Calculations on Ca:Hf0.5Zr0.5O2, tetragonal P42/nmc, 3.12% cation-site substitution with 1.56% compensating and 1.56% additional uncompensated O-site vacancies (relaxed lattice parameters and positions (zero stress), one Zr16Hf15CaO62 SQS, no configurational averaging) with r²SCAN+rVV10 yield a mean Born charge of calcium of 2.53 e, a mean Born charge of hafnium of 5.31 e, a mean Born charge of zirconium of 5.26 e and a mean Born charge of oxygen of -2.68 e.